DFT results

trigonal ordered Cs0.5Rb0.5Cl (P-3m1), +2% biaxial strain in the (0001) plane by MACE-MPA-0 (machine-learned potential) => strain-induced change in total energy 1.752 meV atom⁻¹, mean in-plane stress (negative in compression) 0.322 GPa
PbBiO2Cl (Cmcm), +2.25% shear strain between [010] and [001] by PET-OMat-S (machine-learned potential) => strain-induced change in total energy 0.320 meV atom⁻¹, shear component of the stress tensor 0.222 GPa
hexagonal C1 Mo2 N2 Nb1 (P-6m2), +1% biaxial strain in the (11-20) plane, other dimensions held by PET-OMat-S (machine-learned potential) => strain-induced change in total energy 5.507 meV atom⁻¹, mean in-plane stress (negative in compression) 8.152 GPa
zinc-blende ZnSe (F-43m), -0.5% biaxial strain in the (001) plane by Stillinger-Weber (force field) => strain-induced change in total energy 0.323 meV atom⁻¹, mean in-plane stress (negative in compression) -0.454 GPa
half-Heusler HfNiSn, -1.5% uniaxial strain along [111] by PET-MAD-S 1.6 (machine-learned potential) => strain-induced change in total energy 2.452 meV atom⁻¹, σ_uniaxial (tensile > 0) -2.830 GPa
rhombohedral ordered SnS1.75Se0.25 (R3m), +2.4% uniaxial strain along [11-20] by PBEsol => strain-induced change in total energy 2.518 meV atom⁻¹, σ_uniaxial (tensile > 0) 1.441 GPa
rhombohedral ordered Ge0.75Si0.25 (R-3m), +3% biaxial strain in the (0001) plane by rev-vdW-DF2 => strain-induced change in total energy 18.80 meV atom⁻¹, mean in-plane stress (negative in compression) 4.029 GPa
cubic ordered Ga0.75Al0.25N (P-43m), -0.5% uniaxial strain along [111] by GFN1-xTB (tight binding) => strain-induced change in total energy 0.165 meV atom⁻¹, σ_uniaxial (tensile > 0) -0.845 GPa
trigonal Mg2 O3 Zn1 (P-3m1), -1% biaxial strain in the (0001) plane by PET-OMAD-S (machine-learned potential) => strain-induced change in total energy 1.750 meV atom⁻¹, mean in-plane stress (negative in compression) -2.581 GPa
monoclinic Ag1 Cu2 Ge1 (Pm), -3% uniaxial strain along [010] by PBE (remark: doubtful) => strain-induced change in total energy 2.870 meV atom⁻¹
tetragonal O6 Pb2 Ti1 Zr1 (I4/m), -1% biaxial strain in the (110) plane by PET-OMat-S (machine-learned potential) => strain-induced change in total energy 2.660 meV atom⁻¹, mean in-plane stress (negative in compression) -3.233 GPa
orthorhombic N5 Sc4 Y1 (Immm), +1.5% biaxial strain in the (001) plane by PBE => strain-induced change in total energy 6.798 meV atom⁻¹, mean in-plane stress (negative in compression) 6.123 GPa
tetragonal Ba1 Hf2 O6 Sr1 (P4/mmm), +0.8% uniaxial strain along [100] by CHGNet 0.3.0+D3(BJ) (machine-learned potential) => strain-induced change in total energy 0.781 meV atom⁻¹, σ_uniaxial (tensile > 0) 2.116 GPa
monoclinic N4 Nb1 Ti2 V1 (C2/m), +1.6% biaxial strain in the (100) plane, other dimensions held by MACE-MPA-0 (machine-learned potential) => strain-induced change in total energy 7.887 meV atom⁻¹, mean in-plane stress (negative in compression) 7.853 GPa
rhombohedral Al1 La2 O6 Sc1 (R-3), -1.6% biaxial strain in the (0001) plane by PBEsol => strain-induced change in total energy 7.624 meV atom⁻¹, mean in-plane stress (negative in compression) -6.198 GPa
trigonal Al6 N5 P1 (P3m1), -2% biaxial strain in the (0001) plane by r2SCAN (remark: doubtful) => strain-induced change in total energy 9.731 meV atom⁻¹
V2H (I41/amd), -3% biaxial strain in the (001) plane, other dimensions held by PBEsol (remark: doubtful) => strain-induced change in total energy 28.10 meV atom⁻¹
monoclinic As2 O7 Zn2 (C2/m), +1% biaxial strain in the (010) plane by PET-OMat-S (machine-learned potential) => strain-induced change in total energy 1.153 meV atom⁻¹, mean in-plane stress (negative in compression) 1.464 GPa
ScBiAl2O6 (R3), +1.6% uniaxial strain along [1-100], other dimensions held by PET-MAD-S 1.6+D3(BJ) (machine-learned potential) => strain-induced change in total energy 3.046 meV atom⁻¹, σ_uniaxial (tensile > 0) 5.754 GPa
rhombohedral ordered Ge0.9Si0.1 (R3m), -1% biaxial strain in the (0001) plane by r2SCAN => strain-induced change in total energy 2.746 meV atom⁻¹, mean in-plane stress (negative in compression) -1.974 GPa
rhombohedral As1 Ga2 In2 P3 (R3m), +3% uniaxial strain along [0001] by MACE-MPA-0 (machine-learned potential) => strain-induced change in total energy 6.839 meV atom⁻¹, σ_uniaxial (tensile > 0) 3.004 GPa
tetragonal Bi2 O2 Se1 (I4/mmm), -1.5% uniaxial strain along [001] by PBE => strain-induced change in total energy 1.548 meV atom⁻¹, σ_uniaxial (tensile > 0) -1.528 GPa
orthorhombic Nb1 Ta2 W3 (Cmmm), +2% biaxial strain in the (001) plane, other dimensions held by PET-OMAD-S (machine-learned potential) => strain-induced change in total energy 19.17 meV atom⁻¹, mean in-plane stress (negative in compression) 8.932 GPa
monoclinic Al1 As6 Ga6 Sb1 (Cm), -1.6% biaxial strain in the (001) plane by PBEsol (remark: doubtful) => strain-induced change in total energy 4.939 meV atom⁻¹